DFT results

formula & space group & method & result \\
\hline
HgInPSe & R3m & r2SCAN+rVV10 & mean phonon frequency (Hg) 60 cm-1; mean phonon frequency (In) 120 cm-1; mean phonon frequency (P) 291 cm-1; mean phonon frequency (Se) 146 cm-1 \\
ordered BeTe$_{0.5}$S$_{0.5}$ & No. 122 & r2SCAN & mean phonon frequency (Be) 463 cm-1; mean phonon frequency (Te) 129 cm-1; mean phonon frequency (S) 276 cm-1 \\